Computed values

crystal; symmetry; functional; electron band mass [mₑ]
Bi4SSeTe4; Cm; MS1; 0.15
C4O2S4; P21/c; HSE06+D3; 1.78